Task: estimate the LAK on r2SCAN geometries result for a Ga atom (bonded to 4 O; 3.19 Å from the defect) at an O vacancy holding one H (charge -1; as H on metal; the missing O was bonded to 3 In and 1 Zn; nearest metals Zn at 1.6 Å, In at 1.9 Å, In at 2.4 Å, In at 2.4 Å and Ga at 3.5 Å) in amorphous form of InGaZnO₄ (remark: such values missed their lab check; a learned potential made the glass; metals trap two of the electrons, and in HSE06 such forms are almost never as stable as charge +1).
Answer: quadrupole coupling C_Q of ⁷¹Ga -13.5 MHz